Crystal; Case; Functional; Remark; Result
TiO2 in the rutile structure with Al on 1 of the Ti sites and F on 1 of the O sites in 8 formula units; +2% biaxially strained (110) film, most favorable arrangement found, P1 structure, a ≤ b in the ideal rutile setting; DFT (PBEsol); not checked against measurements; "lattice parameter a 4.600 Å; lattice parameter b 4.603 Å; lattice parameter c 2.993 Å; V per formula unit 31.68 Å^3; maximum lattice angle deviation from 90° 0.8 deg"
titanium-doped Hf0.5Zr0.5O2 in the polar Pca2_1 phase, Ti on 18.8% of cation sites; fully relaxed Hf13Zr13Ti6O64 supercell, one special quasi-random structure; r2SCAN meta-GGA; not checked against measurements; "lattice parameter a 5.288 Å; lattice constant b 4.990 Å; lattice constant c 5.044 Å"